Crystal, Symmetry, Method, Energy relative to the composition-weighted average of HgF₂ and CdF₂ in their Pnma forms [meV atom⁻¹]
ordered Cd₀.₇₅Hg₀.₂₅F₂, "Pm, monoclinic", r2SCAN+SOC, 1.468